DFT results

| Crystal | Symmetry | Case | Method | Remark | Result |
|---|---|---|---|---|---|
| intermetallic SrIrPdGa2 | No. 129 | - | LDA | - | computed bandgap 0.00 eV |
| CsAlTe2 | I4/mcm | (100) surface, 4.5 Å film | MGGAC | - | ionization potential 5.49 eV |
| SnPt2SSe5 | Cm | - | HSE03 | - | computed bandgap 0.90 eV |
| ordered BeCd0.25Zn0.75Te2 | No. 156 | - | SG4 | - | C13 28.45 GPa; C33 118.5 GPa; C44 21.50 GPa; Hill-averaged Poisson ratio 0.284 |
| SrP4 (strontium phosphide) | No. 14 | - | DSH | - | computed largest spacing between adjacent energy levels near the Fermi level 1.010 eV; computed ε(lowest unoccupied) − ε(highest occupied) 1.010 eV |
| Hf4Cr2CN5 | P-3m1 | neutral C interstitial, 48-atom cell | PBEsol+DMFT | - | maximum PM-phase persistent d-shell moment 2.498 μB; highest instantaneous on-site magnetic moment of the d electrons 2.830 μB |
| intermetallic LaScZn4 | No. 216 | V(Zn) (q = 0), 24-atom cell, from the pure elements | LDA | doubtful: it includes the strain energy of another functional's geometry | formation energy E_f 1.50 eV |
| Rb2AuCl (rubidium gold chloride) | No. 166 | (10-10) face, 5.4 Å film | r²SCAN+D3(BJ) | - | specific surface energy 0.27 J m-2 |
| AuBi2Sb (gold bismuth antimonide) | No. 166 | V(Bi) (q = 0), 28-atom cell | HSE06 | - | N(E) within ~0.4 eV of EF 0.420 states/eV per atom |
| Zr6MnIn2 | P-62m | - | PBEsol+DMFT | - | maximum PM-phase persistent d-shell moment 0.242 μB; highest instantaneous on-site magnetic moment of the d electrons 2.021 μB |
| intermetallic Ni3InBi | No. 187 | - | r2SCAN | - | ΔEf 0.09 eV per atom |
| intermetallic MoRu7(11-20) slab | No. 187 | 4.1 Å film | HSE06 | - | computed bandgap 0.00 eV |
| CdCo2F6 (cadmium cobalt fluoride) | No. 162 | (10-10) face, 9.0 Å film | r2SCAN | - | electron affinity (EA) 4.11 eV |
| Cr2SbTe6 | No. 162 | - | MACE-MPA-0 (machine-learned potential) | not the ground state | VRH shear modulus G 11.54 GPa; Young's modulus (Voigt–Reuss–Hill average) 31.26 GPa; C11 60.49 GPa; C12 23.52 GPa; C13 28.75 GPa; C33 41.34 GPa |
| ScSeCl | No. 59 | 2D sheet, 3 layers | EV93 | - | electron effective mass m* 1.29 m_0 |
| Ba2SrTi3O9 | Cmm2 | neutral O vacancy (site 2 of 4), 30-atom cell | PBEsol | doubtful: the moment doesn't fit the electron count, so bands are partly filled on this k-mesh | total spin magnetic moment of the cell 1.198 μB; maximum local spin moment 0.086 μB |